Q: What does HSE06 give for (Mg, Zr)-codoped w-GaN with Mg on 16.7% and Zr on 16.7% of cation sites (stress-free, one quasi-random Ga32Mg8Zr8N48 cell, single domain) (remark: the same calculation in r2SCAN+rVV10 missed its lab check)?
A: The piezoelectric tensor component d33 is 10.8 pm/V, the piezoelectric tensor component d31 is -4.0 pm/V, the piezoelectric tensor component d15 is -3.3 pm/V and the piezoelectric strain coefficient d33,f of a laterally clamped film, along c is 7.21 pm/V.

Task: estimate the RPBE result for HCl adsorbed on bare Pt(111) (coverage 0.94 per nm², intact) (remark: the same calculation in r2SCAN+rVV10 missed its lab check; at best metastable, as a reacted form is lower in r2SCAN+rVV10).
Answer: adsorbate binding energy Eb (more negative = stronger binding) -0.02 eV

Q: What does r²SCAN-D4//ωB97X-D3(BJ) give for ion-pair production in the gas phase (e + NbFCl2 → NbCl2⁺ + F⁻ + e) (remark: not checked against measurements)?
A: The thermochemical threshold at 0 K is 10.60 eV.

Task: estimate the harmonic transition-state theory on RPBE//rev-vdW-DF2 result for the reaction Rh(C2H4)(Cp)* → Rh(Cp)* + C2H4* on Si-terminated MnP-type RhSi(011) (axes b < a < c).
Answer: log10(k1/s⁻¹), forward step, T = 200 °C 10.2, log10(k1/s⁻¹), forward step, T = 300 °C 10.9, log10(k1/s⁻¹), forward step, T = 400 °C 11.4 and log10 of the site-normalized backward rate constant in s⁻¹ at unit coverages, 300 °C 1.3

Task: estimate the rev-vdW-DF2//r²SCAN+rVV10 result for the reaction HfCl4 → HfCl3* + Cl* at a full inhibitor layer of butylamine (bound by BuNH2 → C4H10N* + ½ H2; 6.1 per nm²) on clean (111) surface of copper (1.48 nm² cell) (remark: not checked against measurements; a product has no bond to the surface, and might desorb; includes a rearrangement of the surface; the inhibitors move aside, over an unknown barrier).
Answer: adsorbed-product state energy with respect to the isolated reactants -0.91 eV

Task: estimate the HSE06 result for hydrogen interstitial near the heterointerface of an amorphous HfO2 film on amorphous In3GaZn2O8 (3.0 Å into the amorphous In3GaZn2O8 from interface 1, bonded to 1 O at charge +1, bonded to 1 Ga + 1 In at charge -1) (remark: one site in one model; one charge is only metastable; this method missed its lab check; includes rebonding).
Answer: configuration coordinate displacement ΔQ for the +1/-1 transition 14.6 amu^½ Å

Task: estimate the HISS + transition-state theory with r²SCAN prefactors result for oxygen vacancy in amorphous InGaZnO4 (cooling rate 3 K/ps) (168-atom sample no. 1) (remark: a learned potential made the glass; not checked against measurements; the highest saddle's energy is only estimated).
Answer: log10 of the defect diffusivity in cm²/s, charge +2, 100 °C -24.1, log10 of the defect diffusivity in cm²/s, charge +2, 200 °C -19.0, log10 of the defect diffusivity in cm²/s, charge +2, 300 °C -15.6 and log10 of the defect diffusivity in cm²/s, charge +2, 400 °C -13.3

Q: What does rev-vdW-DF2 with HSE06 band edges give for a C atom occupying a F lattice site in α-AlF3 (with the pure elements as reservoirs) (remark: not checked against measurements)?
A: The E_form (EF at midgap) is 10.90 eV and the thermodynamically stable charge state at EF = E_VBM + Eg/2 is 0.00 e.

Q: What does HSE06 on r²SCAN+rVV10 geometries give for layered hexagonal GaN doped with 2.08 cat% B, held flat (stress-free, one quasi-random Ga47BN48 cell) (remark: this method missed its lab check)?
A: The calculated band gap Eg (counting any defect levels) is 2.84 eV.

Task: estimate the r²SCAN+rVV10 with HSE06 band edges result for Ga on As's site in monoclinic As2Se3 (P21/c) (on the 4e site with 3 Se neighbours at a mean 2.42 Å) (remark: a further charge may be stable; a charge may not be stable; a lower state may be missing).
Answer: minimum stable charge state -2 e

Task: estimate the r²SCAN result for Rh (Fm-3m, cubic) (under a constant hydrostatic pressure of 8 GPa, in tension along [100], other stresses relaxed, stress and strain counted from the hydrostatic state) (remark: run without spin, though a magnetic state lies lower at the highest stress; past the first instability in r2SCAN).
Answer: smallest Christoffel matrix eigenvalue ρv² over all directions at 12.5% tensile strain 69.0 GPa, smallest Christoffel matrix eigenvalue ρv² over all directions at 15% tensile strain 40.4 GPa and smallest Christoffel matrix eigenvalue ρv² over all directions at 25% tensile strain 12.9 GPa

Q: What does ωB97X-D3(BJ) give for gaseous WF⁺ (quintet, cation of: tungsten monofluoride)?
A: The zero-point energy is 0.049 eV and the vibrational wavenumber in the harmonic approximation is 785 1/cm.

Q: What does binary-encounter-Bethe (BEB) theory on Hartree-Fock orbitals with an ωB97M-V threshold give for gaseous CH2FCl (name: chlorofluoromethane)?
A: The peak value of the total electron ionisation cross-section Q_ion is 6.29 Å².

Q: What does optB88-vdW//rev-vdW-DF2 give for *AlH2 → *AlH + *H on the Al/Co-terminated CoAl(110) facet (remark: this method puts whole depositions too far uphill)?
A: The energy change of the surface reaction, each species adsorbed on its own is -0.09 eV.

Q: What does harmonic transition-state theory on r²SCAN+rVV10//rev-vdW-DF2 give for the bond scission of adsorbed WO2Br that gives WOBr* and O* on tungsten (110) (remark: the same calculation in rev-vdW-DF2 missed its lab check on barriers)?
A: The log10(k1/s⁻¹), forward step, T = 200 °C is 11.6, the log10(k1/s⁻¹), forward step, T = 300 °C is 11.8, the log10(k1/s⁻¹), forward step, T = 400 °C is 12.0 and the log10 of the site-normalized backward rate constant in s⁻¹ at unit coverages, 300 °C is 3.3.

Task: estimate the PBEsol result for a rutile TiO2 supercell (8 formula units) containing 2 oxygen vacancies and 2 Ca substituting for Ti (lowest arrangement found, stress-free, space group Amm2, the ideal rutile cell's axes a ≤ b, single domain at 0 K and fixed strain) (remark: the same calculation in r2SCAN+rVV10 missed its lab check; the rutile cell is probably only metastable; the rutile cell is partly reconstructed; its symmetry isn't settled; undoped rutile TiO2 comes out much too soft).
Answer: smallest principal value of the zero-frequency dielectric tensor 10.7, intermediate principal component of the diagonalized static dielectric tensor 29.7 and static dielectric constant εs (largest principal component) 30.0

Task: estimate the RPBE//r²SCAN+rVV10 result for the etch step *Mg + *OH + HCl(g) → *Mg-Cl + H2O(g) (HCl turning OH into H2O) on hydroxylated MgO(111), with 13.1 bridging OH per nm² (0.91 nm² cell) (remark: not checked against measurements).
Answer: E(separated products) − E(separated reactants) -0.25 eV, ΔE_rxn from isolated reactants to adsorbed products (before desorption) -0.44 eV and desorption energy of the gas-phase product 0.19 eV

Task: estimate the PBEsol on HSE06 geometries result for F on O's site next to a vacancy of Al in alpha-Al2O3 (R-3c) (charge -1, spin 1/2, about C1 symmetry, nucleus: Al with 6 O at 1.85 to 1.97 Å, 4.01 Å from the atom with the most spin).
Answer: aluminum-27 nuclear quadrupole coupling eQV_zz/h 2.28 MHz and Voronoi spin population of the atom 0.006 electrons

Q: What does r²SCAN-D4/SMD//B3LYP-D4 give for the aqueous cleavage of the Si-N bond of Si(NH2)2F-NHSiH3 (a cluster model of silicon nitride) by water (helped by acetic acid) (3 further explicit waters, etchant at 1 mol/L, associative path) (remark: this method missed its lab check; probably overstates the barrier, as another protonated group would leave first; ωB97M-V's Si-N barriers are far below those from measured etch rates)?
A: The largest free energy barrier at 25 °C measured from the reactants or any preceding on- or off-pathway minimum is 37.9 kJ mol⁻¹ and the log10 of the reaction rate per bond in 1/s from the Eyring equation at 25 °C with 1 M etchant is 6.2.

Q: What does PBE0-D3(BJ)//ωB97X-D3(BJ) give for the gas-phase dissociative ionization e⁻ + Si(OMe)3(OtBu) → Si(OMe)3⁺ + OtBu + 2 e⁻ (remark: not checked against measurements)?
A: The thermochemical threshold at 0 K is 11.31 eV.

Q: What does DD-r²SCAN + one-dimensional multiphonon theory with HSE06 coupling give for a Cr atom occupying a Ga lattice site in wurtzite GaN (P63mc, hexagonal) (net spin 2 μB at charge +1 and 3 μB at charge 0) (remark: other routes probably dominate; such values missed their lab check badly, and real capture can be far faster)?
A: The electron capture cross section by direct multiphonon emission at 300 K for the defect in charge state +1 is 4.9e-18 cm².

Q: What does harmonic transition-state theory on rev-vdW-DF2 give for the reaction Mo((CH3)3CN)2(N(CH3)2)* → Mo((CH3)3CN)2* + N(CH3)2* on Mo(321) (remark: this method missed its lab check on barriers)?
A: The log10(k1/s⁻¹), forward step, T = 200 °C is 7.6, the log10(k1/s⁻¹), forward step, T = 300 °C is 8.7, the log10(k1/s⁻¹), forward step, T = 400 °C is 9.4 and the log10 of the site-normalized backward rate constant in s⁻¹ at unit coverages, 300 °C is -2.4.

Q: What does HSE06 give for H interstitial in an amorphous In-Ga mixed oxide (In:Ga = 1:5 by moles of metal) (180-atom sample no. 5) (remark: a learned potential made the glass; the activation energy is too high, to judge by measurements)?
A: The percolation barrier for migration, referenced to the deepest site, charge +1 is 1.38 eV.

Task: estimate the harmonic transition-state theory on r²SCAN+rVV10//rev-vdW-DF2 result for the reaction Co(iPr-amd)* → Co(CH3CH(CH3)NC(CH3)NC(CH3)CH3)* + H* on Co/Si-terminated CoSi(100) (iPr-amd: N,N'-diisopropylacetamidinate) (remark: the same calculation in rev-vdW-DF2 missed its lab check on barriers; the energy of spin polarization is rev-vdW-DF2's; the barrier may be too low, as DFT didn't follow the whole path; the slab's lower magnetic state isn't used).
Answer: log10(k1/s⁻¹), forward step, T = 200 °C 1.3, log10(k1/s⁻¹), forward step, T = 300 °C 3.4, log10(k1/s⁻¹), forward step, T = 400 °C 4.9 and log10 of the site-normalized backward rate constant in s⁻¹ at unit coverages, 300 °C 3.3

Task: estimate the ωB97M-V//ωB97X-D3(BJ) result for gaseous RhHF2⁺ (cation of: difluorohydridorhodium).
Answer: ground-state 2S + 1 value 4

Q: What does HSE06 on r²SCAN+rVV10 geometries give for monoclinic HfO2 (P21/c) alloyed with Zr at 75% of the metal sites (stress-free, one quasi-random Zr24Hf8O64 cell)?
A: The calculated band gap Eg (counting any defect levels) is 5.30 eV.

Q: What does ωB97M-V/SMD//B3LYP-D4 give for the first transition state in the aqueous cleavage of the Si-O bond of Si(OH)3-OAs(OH)2 (a cluster model of arsenic-doped oxide) by F⁻ (3 further explicit waters, etchant at 1 mol/L, associative path; at this point: Si-F forms)?
A: The WBI of the Si–O bond to the leaving group is 0.70, the net atomic charge of the silicon centre from intrinsic atomic orbitals is 1.89 e, the intrinsic atomic orbital (IAO) charge of the departing oxygen is -0.96 e and the WBI(Si–F, forming) is 0.23.

Task: estimate the r²SCAN result for a Zn atom (with a share of the trapped electrons; neighbours O at 1.93, 1.95 and 2.08 Å; nearest metal Ga at 2.53 Å; 1.68 Å from the defect) at an O vacancy (charge 0; the missing O was bonded to 1 In, 1 Ga and 1 Zn; nearest metals Ga at 1.6 Å, Zn at 1.7 Å, In at 2.3 Å, In at 3.0 Å and Zn at 3.1 Å) in amorphous InGaZnO_x (In/Ga/Zn molar ratio 4/2/3) (remark: such values missed their lab check; a learned potential made the glass).
Answer: C_Q(⁶⁷Zn) 16.2 MHz and quadrupolar asymmetry parameter ηQ 0.24

Task: estimate the rev-vdW-DF2 result for AlClF2 adsorbate on Al3Ti(110), Al-terminated.
Answer: change in zero-point energy upon adsorption 0.01 eV, adsorbate net charge from Bader charge analysis -1.19 e, adsorption-induced work function change at a coverage of one adsorbate per 1.4 nm² 0.52 eV and highest harmonic wavenumber of the adsorbate 494 1/cm

Q: What does RPBE give for Ti on Co's site next to a vacancy of Co in hcp Co (P63/mmc) (in the lowest form on its migration path) (remark: a rival form or path lies close; this method missed its lab check)?
A: The P_min, lowest principal value of the elastic dipole tensor Pij (P > 0 for expansion) is -1.5 eV, the intermediate principal elastic dipole component (sign convention: positive = expansive) is -0.8 eV and the maximum eigenvalue of the elastic dipole tensor Pij (positive = expansive) is 3.4 eV.

Q: What does r²SCAN-D4//ωB97X-D3(BJ) give for the reaction C2N2(g) → NCC(g) + N(g) (parent molecule: cyanogen) (remark: not checked against measurements)?
A: The bond strength (BDE, 0 K) is 8.45 eV.

Task: estimate the LDA on r²SCAN+rVV10 geometries result for a slab model of the orthorhombic Pca21 HfO2 (011) surface (free-standing, 8 cation layers) (polar axis c, with 1 H2O taken up on each face per 37 Å² cell) (remark: not checked against measurements; sensitive to the arrangement of H).
Answer: vacuum level offset ΔE_vac (positive polar face minus negative polar face) -2.17 eV